Crystal; Space group; Case; Functional; Remark; Result
clean monoclinic HfO2(-111) surface; -; one impact of a neutral 25 eV Ar atom, polar angle 75° from the surface normal, flight line 1.67 Å from Hf 0.9 Å down from the top and 1.94 Å from O 0.4 Å down from the top, slab temperature 0 K, depth = distance below the highest host atom, negative if above; r2SCAN molecular dynamics; "the total energy wasn't well conserved; one trajectory, not a mean"; "instantaneous slab kinetic energy (t = 36.6 fs) 0.01 eV; instantaneous slab kinetic energy (t = 42.6 fs) 0.01 eV; instantaneous slab kinetic energy (t = 78.1 fs) 0.23 eV; instantaneous slab kinetic energy (t = 85.5 fs) 0.39 eV; instantaneous slab kinetic energy (t = 103.1 fs) 0.83 eV; instantaneous slab kinetic energy (t = 133.8 fs) 0.82 eV"
orthorhombic Mo2C (molybdenum carbide); Pbcn, #60; V_C–O complex, O at a site neighboring 6 Mo; PBEsol on rescaled r2SCAN geometries; "not checked against measurements; the lowest interstitial has a host atom off its site, which may take a high barrier to reach; in the undisturbed crystal it would dissolve less, bind to vacancies more strongly and perhaps move faster"; "vacancy trapping energy of interstitial oxygen neglecting zero-point energy (positive when trapping is favorable) 1.45 eV; zero-point-corrected vacancy binding energy E_bind of interstitial O (ZPE from r2SCAN, positive when binding is favorable) 1.49 eV"
amorphous In-Ga-Zn oxide (In:Ga:Zn = 5:1:3); -; O atom (bonded to 3 In and 1 Zn at 2.00 to 2.42 Å), defect-free, quenched sample 6; r2SCAN with semicore states; "such values missed their lab check; a learned potential made the glass"; electric quadrupole coupling constant C_Q of the O-17 nucleus 2.57 MHz
[Sc(NO3)(OH)(H2O)4]⁺(aq); -; "pentagonal bipyramidal, singlet, ligand bound by 2 O; ligand, in any protonation state: nitrate"; ωB97M-V/SMD//B3LYP-D4 with 12 explicit outer waters; -; total IAO charge on the outer water molecules 0.31 e
Ge atom at the [1-210]-axis symmetric tilt grain boundary on the (10-12) plane of hcp Ru; -; area per solute atom of 0.69 nm²; GGA-PBEsol; only its sign in r2SCAN was checked against measurements; Rice-Wang change in work of separation per solute atom, solute at its most stable site on either fracture surface (negative if embrittling) -1.48 eV
amorphous indium zinc oxide with an atomic In:Zn ratio of 1:2; -; "O atom (bonded to 1 In and 3 Zn; 3.71 Å from the defect) at an O vacancy (charge +2; the missing O was bonded to 4 Zn; nearest metals Zn at 2.0 Å, Zn at 2.4 Å, Zn at 2.8 Å, Zn at 2.8 Å and Zn at 3.1 Å)"; r²SCAN; "not checked against measurements; a learned potential made the glass; includes a lasting rearrangement of the glass; without the cell's charged background, about 0.2 eV higher per unit of positive charge; with the core hole its sign may differ"; "initial-state O 1s binding energy relative to the average for oxygen in the defect-free film 0.05 eV; initial-state chemical shift of the O 1s XPS binding energy from the same atom's defect-free value -0.02 eV"
bilayer of GaSe-type GaInS2 (S-Ga-In-S from the bottom) on PtSe2 midway between AbC AccA and AbC BaaB stacking; -; stacking sequence read from the bottom up, capital letters denote anions, lattice-matched by strain; DFT-LDA; not checked against measurements; "energy relative to AbC AccA stacking 22.05 meV per unit cell; vdW gap d_vdW (atomic plane to atomic plane) 3.014 Å; ΔV (top vacuum − bottom vacuum) -264.4 mV"
amorphous SiO2 with 1.4 free OH per nm²; -; "etch step (*O)2SiF2 + HF(g) → (*O)SiF3 + *OH (HF breaking the Si-O back bond, with a neighbouring group of the surface as the proton's relay; once the site has reacted with 1 HF), at the Si that starts bonded to F at 1.58, F at 1.58, O at 1.59 and O at 1.60 Å, whose 1.60 Å bond breaks, 1.45 nm² cell"; HSE06-D3(BJ)//r2SCAN+rVV10 with a CCSD(T) cluster correction; "not checked against measurements; one patch of a glass that a learned potential made; one site of one small amorphous model; other bonds change too; the surface is metastable, as it has a lower form"; product energy minus the sum of the isolated reactant energies 0.05 eV
aqueous Si–N bond breaking in Si(NHSiH3)(NH2)2–NH2 (model cluster for silicon nitride) by the HO2⁻ ion without breaking its O–O bond; -; 3 added explicit waters, c(etchant) = 1 mol/L, along the associative path; r2SCAN-D4/SMD//B3LYP-D4; "this method missed its lab check; ωB97M-V's Si-N barriers are far below those from measured etch rates"; "Gibbs energy of activation at 25 °C taken as the largest increase from the reactants or any preceding minimum 35.1 kJ/mol; common logarithm of the transition-state theory (TST) rate per bond per second in 1 molar etchant at 25 °C 6.6"
TiSi2; Cmcm; Sn migration by the interstitial mechanism, axes a < c < b; optB86b-vdW on r2SCAN geometries; not checked against measurements; "Em along [001] 2.14 eV; migration barrier within the (010) plane 2.19 eV; 3D migration barrier 3.06 eV; transition-state solution energy of Sn, highest saddle, vs. elemental bulk Sn 7.90 eV"
borosilicate glass B-O scission by OH⁻ (aqueous, cluster model B(OH)2-OSi(OH)3); -; no added explicit waters, c(etchant) = 1 mol dm⁻³, via an associative pathway; PBE0-D3(BJ)/SMD//B3LYP-D4; "this method missed its lab check; the change with temperature is unreliable; with so few waters the barrier may be far off"; common logarithm of the transition-state theory (TST) rate per bond per second in 1 molar etchant at 80 °C 4.4
normal C-C bond near the interface between SiO2 and the polar faces of 4H-SiC (model 4); -; 1.1 Å into the 4H-SiC from interface 1, the Si face, (0001), of 4H-SiC against SiO2, total charge 0, reaction: C-C + H2O → C-OH + H-C; HISS; "one path at one site in one model; not checked against measurements"; "ΔE‡ (forward) 3.44 eV; activation energy for the reverse reaction, Ea,r 2.41 eV; reaction energy 1.03 eV"
one calcium atom on an unsupported 1T-phase PtSe2 monolayer with one selenium vacancy on the upper side; -; -; rev-vdW-DF2 on r2SCAN+rVV10 geometries; not checked against measurements; "energy barrier for penetration through the sheet from above, measured from the landing site 1.88 eV; permeation barrier through the sheet from the lower side, relative to the adsorption site where the atom lands 1.51 eV"
a-Si3N4 with 4.3 NH2/nm² and 4.3 NH/nm²; -; etch step (*N)3SiF + HF(g) → (*N)2SiF2 + *NH (HF breaking the Si-N back bond), central Si with r(Si–F) = 1.61 Å and r(Si–N) = 1.74, 1.74, 1.75 Å before reaction, scissile bond 1.75 Å, A_cell = 1.16 nm²; transition-state theory on RPBE//r2SCAN+rVV10; "r2SCAN+rVV10 missed its lab check on barriers; a proton is already shared or passed in the adsorbed state; its edge-sharing tetrahedra may be unusually reactive; one patch of a glass that a learned potential made; one site of one small amorphous model; the surface is metastable, as it has a lower form"; "decadic logarithm of the barrier-crossing rate constant in s⁻¹ from the adsorbed state at 25 °C -21.6; decadic logarithm of the barrier-crossing rate constant in s⁻¹ from the adsorbed state at 250 °C -6.7; decadic logarithm of the barrier-crossing rate constant in s⁻¹ from the adsorbed state at 600 °C 1.2"
amorphous indium gallium zinc oxide with an atomic ratio of In:Ga:Zn = 1:4:1; -; "Ga atom (bonded to 4 O; to 5 O without the defect; 2.39 Å from the defect) at an O vacancy holding two H (charge +2; as one H on metal and a hydroxyl; the missing O was bonded to 3 Ga and 1 Zn; nearest metals Ga at 1.8 Å, Ga at 2.0 Å, Ga at 2.4 Å, Zn at 2.7 Å and Ga at 3.5 Å)"; r²SCAN; "not checked against measurements; a learned potential made the glass; without the cell's charged background, about 0.2 eV higher per unit of positive charge; with the core hole its sign may differ"; "initial-state Ga 1s binding energy relative to the average for gallium in the defect-free film 0.40 eV; initial-state chemical shift of the Ga 1s XPS binding energy from the same atom's defect-free value 0.43 eV"
asymmetric-dimer Si0.5Ge0.5(100)-p(2×2) dosed from the pristine state to 6.5 adsorbed Cl per nm²; -; simulation cell with a 1.23 nm² cross-section parallel to the surface; r2SCAN+rVV10; "one random arrangement of the alloy; this method missed its lab check on level shifts"; shift of the vacuum level from the unmodified surface, relative to the potential deep in the slab 1.04 eV